At the DFT (r2SCAN) level, intermetallic La₄RuZn [C2/c] shows an average QTAIM charge of La of 0.95 e, an average QTAIM charge of Ru of -2.05 e and an average QTAIM charge of Zn of -1.75 e.
At the hybrid DFT (HSE06) level, TbLuCu2O2Se2 [P4mm] (remark: 4f levels left out) shows a computed VBM–CBM gap of 2.28 eV.
At the DFT (r2SCAN) level, intermetallic ScZr₂Ga₂ [P4/mbm] shows a 4p orbital population per Ga atom (occupied states) of 2.5 and a barycentre of the filled part of the Ga 4p band referenced to the Fermi energy of -2.10 eV.
According to DFT (r2SCAN), intermetallic YCu₂GaAl [Imm2] has a mean Bader basin volume V_Bader of Y of 15.8 Å3, a mean Bader basin volume V_Bader of Cu of 18.3 Å3, a mean Bader basin volume V_Bader of Ga of 22.1 Å3 and a mean Bader basin volume V_Bader of Al of 10.4 Å3.
According to DFT (r2SCAN), ZrCu3Zn9 [C2/m] has a modulus of rigidity of 61.8 GPa, a Young's modulus of elasticity of 158 GPa, a Poisson's ratio ν of 0.28, a mass per unit volume of 8.00 g/cm^3, a bulk modulus of elasticity of 120 GPa and an elastic anisotropy (universal index) of 0.26.
At the r2SCAN+rVV10 level, Y₃ScSb₂ (yttrium scandium antimonide) [Ibam] shows a mean Bader basin volume V_Bader of Y of 19.1 Å3, a mean Bader basin volume V_Bader of Sc of 16.7 Å3 and a mean Bader basin volume V_Bader of Sb of 41.4 Å3.
At the DFT (r2SCAN) level, SrCoAgP (strontium cobalt silver phosphide) [P4/nmm] shows a bulk elastic modulus of 64 GPa.
At the r2SCAN+U+rVV10 level, VO(OH)₂ [C2/c] shows a hole effective mass at 2° from the c axis of 4.0 m₀, a hole effective mass at 2 degrees from the direction perpendicular to the bc plane of 17 m₀ and a m_h* along b of 26 m₀.